* clean Mo(110) surface versus an a-SiO2 surface with 4.1 OH groups per nm², initial uptake of bis(ethylbenzene)molybdenum after the inhibitor pyridine (100 Pa; a layer with a one-molecule gap in each cell wherever it stays), P_prec = 10 Pa: transition-state theory on rev-vdW-DF2//r2SCAN+rVV10 (no better than guessing on published processes) (remark: this method missed its lab check on sticking probabilities; first steps on ideal surfaces, not a film's selectivity; one patch of a glass that a learned potential made; the limits are for a further step that takes 1 s or no time; the slab has a lower form; this approach missed its lab check on selectivity; uptake on Mo(110) is rough; uptake on SiO2 is rough) log10 uptake-rate ratio, Mo(110) over SiO2, at 150 °C (lower bound) -11.5, log10 uptake-rate ratio, Mo(110) over SiO2, at 250 °C (lower bound) -9.4, log10 uptake-rate ratio, Mo(110) over SiO2, at 350 °C (lower bound) -7.9, upper limit of log10(R_Mo(110)/R_SiO2) for uptake at 150 °C -9.2, upper limit of log10(R_Mo(110)/R_SiO2) for uptake at 250 °C -4.8, upper limit of log10(R_Mo(110)/R_SiO2) for uptake at 350 °C -1.9